Computed values

formula  symmetry  case  theory  remark  result  experiment
CdMnS2  Cm  at the lattice parameters of CdZnS2  mBJ  -  largest local magnetic moment (spin contribution) 4.424 μB  -
MnPb2Sr  I4/mmm  -  r2SCAN  not the ground state  N(E) within ~0.2 eV of E_F 0.451 states/eV per atom; spin polarization around the Fermi energy 27.66 %; largest local magnetic moment (spin contribution) 4.177 μB  -
ordered Ga0.75Al0.25P  Cm  -  PBEsol  -  V/N 20.2 Å³ per atom  -
O6Sr2TiZr  P4/mmm  -  PBEsol  -  V/N 13.0 Å³ per atom  -
BGaP2  P-4m2  at the lattice parameters of AlBP2  PBE  -  average nearest-neighbor distance 2.127 Å; mean bond length between the Ga site and its 4 nearest neighbours 2.322 Å  -
ordered Mg0.5Cd0.5Te  R3m  -2% biaxial strain parallel to (0001)  PET-OMat-S (machine-learned potential)  -  strain-induced change in total energy 5.445 meV per atom; average in-plane stress (tensile positive) -1.273 GPa  -
ordered Mg0.5Zn0.5Se  P3m1  -  MACE-MPA-0 (machine-learned potential)  -  bulk modulus K 51 GPa  -
GeSi7  I-42m  -1% biaxial strain in the (001) plane  PBE  -  V/N 20.6 Å³ per atom  -
Pb4S2SeTe  R3m  -3% biaxial strain parallel to (0001)  PBEsol  doubtful: the gap is so narrow that the bands may be crossed or inverted  theoretical band-gap energy 0.06 eV  -
GaSn2  Fm-3m  -  CHGNet 0.3.0 (machine-learned potential)  -  second-order elastic constant C11 36.13 GPa; second-order elastic constant C12 37.75 GPa; second-order elastic constant C44 -1.97 GPa  -
Ge6Si5C  P3m1  -0.8% biaxial strain in the (11-20) plane  PBEsol  -  V/N 19.5 Å³ per atom  -
ilmenite-type MgO3Sn  -  -1.5% biaxial strain parallel to (0001)  WC  -  m_h* (harmonic average over directions) 1.826 m0; strain-induced change in total energy 5.590 meV per atom; average in-plane stress (tensile positive) -5.254 GPa  -
GaAlAs2  P3m1  -  PBE  -  V/N 23.8 Å³ per atom  -
Na3LiS4  P-3m1  +2.4% biaxial strain in the (0001) plane  vdW-DF-cx  -  electron band mass 0.97 m0  -
CuLaS4Y  I4mm  under 5 GPa  LDA  -  N(E) within ~0.2 eV of E_F 0.158 states/eV per atom  -
AsNbPTa  Imm2  [001]–[010] shear strain: +2.25%  PET-OMat-S (machine-learned potential)  -  strain-induced change in total energy 2.948 meV per atom; shearing stress (τ) 2.467 GPa  -
CuO  P42/mmc  (001) biaxial strain, ε_∥ = +1.5%, ε_⊥ = 0  LDA  -  lowest zone-center optical phonon frequency (negative if imaginary) 183.5 cm^-1  -
4H-CSi  P63mc  starting from the P63mc structure  PBE  -  bulk modulus K 213 GPa  bulk modulus = 220 GPa (4H, 300 K, adiabatic, from measured elastic constants)
Al3As2Sb  I-4m2  uniaxial strain ε = -1.5% along [001]  r2SCAN+D3(BJ)  -  theoretical E_g (direct) 1.633 eV  -
FeNi  R-3m  uniaxial strain ε = +2% along [11-20]  PBE  -  theoretical band-gap energy 0.00 eV  -
antifluorite Rb2Te  Fm-3m  -  PBE  doubtful  m_h* (harmonic average over directions) 2.403 m0  -
delta-AuSn  P63/mmc  -  LAK  -  N(E) within ~0.2 eV of E_F 0.309 states/eV per atom; average band velocity magnitude at E_F 11.87 10⁵ m/s  -
CrN3NbW  Imm2  -  MS2  -  N(E) within ~0.2 eV of E_F 0.351 states/eV per atom; spin polarization around the Fermi energy 20.33 %; largest local magnetic moment (spin contribution) 2.615 μB  -
B6N5P  P-6m2  -  MACE-MPA-0+D3(BJ) (machine-learned potential)  -  Hill-averaged shear modulus G_H 61.27 GPa; Hill-averaged Young's modulus 162.5 GPa; second-order elastic constant C11 721.2 GPa; second-order elastic constant C12 348.2 GPa; second-order elastic constant C13 10.06 GPa; second-order elastic constant C33 67.11 GPa  -